PET-OMat-S (machine-learned potential) predicts that rhombohedral PbSnSSe [#160] (remark: without LO-TO splitting) has an ω<sub>max</sub>(Γ) of 179 cm^-1.